DFT results

PET-MAD-S 1.6 (machine-learned potential) run on GeSi4C2 [Cm], point defect Sn(Si) (site 5 of 8), 1 out of 24 finished: substitution energy E_sub = 1.95 eV
r2SCAN run on ZnAgPt2Sc4 [R-3m], (11-20)-oriented surface, t_film = 7.0 Å finished: work function = 3.71 eV
HSE06+D3(BJ) run on Bi3Sb3Se2Te7 [Cm], point defect As(Se) (next to 1 Bi and 2 Sb), 1 out of 6 finished: computed widest gap in the density of states around E_F = 0.380 eV, computed highest occupied to lowest unoccupied eigenvalue gap = 0.000 eV
HSE06 run on Al2Ga2NP3 [Cm], (010)-oriented surface, t_film = 5.5 Å finished: surface energy σ = 0.90 J/m²